Simulation summary

r²SCAN+rVV10 run on Pm-3m LiTl(100) on I4/mmm WSi2(001), fit 2 finished: interfacial work of separation = 1.80 J/m², minimum interfacial distance = 2.43 Å, contact potential difference Φ(LiTl) − Φ(WSi2) = -1.67 eV
r²SCAN+rVV10 with HSE06 band edges run on Fm-3m MgO(100)/Pnma MoO3(100) heterojunction finished: valence-band edge of MgO above that of MoO3 = 1.91 eV, conduction-band edge of MgO above that of MoO3 = 5.40 eV
r²SCAN with HSE06 band edges run on AuGa2/CdTe(110) stack (remark: this method failed a lab check: a barrier's change between two contacts on one III–V crystal; this method failed a lab check: a barrier's change between two nitrides or other such compounds on Si or Ge) finished: Schottky barrier to the conduction band = 0.369 eV, Schottky barrier to the valence band = 0.874 eV
r²SCAN+rVV10 run on Fm-3m Cu(100) on top of Pm-3m K3OI(100), fit 2 (remark: this method failed a lab check: work of separation) finished: interfacial work of separation = 1.05 J/m²
r2SCAN run on BaZnO2 [P3121] finished: density ρ = 5.80 g/cm3, energy relative to competing phases = -11 meV/atom, cohesive energy E_c = 4.56 eV per atom
r²SCAN+rVV10 run on R-3c RhF3(01-12) on top of R-3c Ga2O3(01-12) finished: interfacial work of separation = 1.64 J/m², minimum interfacial distance = 1.84 Å, interfacial dipole energy = 2.33 eV
r²SCAN+rVV10 run on P4_2/mbc PdSe(110) on top of P4_2/mnm SnO2(110) finished: interfacial work of separation = 0.432 J/m², minimum interfacial distance = 1.85 Å, interfacial dipole energy = -0.495 eV
r²SCAN with HSE06 band edges run on CoSi2 on In2AsP(110) (remark: this method failed a lab check: a barrier's change between two contacts on one III–V crystal; this method failed a lab check: a barrier's change between two nitrides or other such compounds on Si or Ge) finished: Schottky barrier to the conduction band = -0.232 eV, Schottky barrier to the valence band = 0.983 eV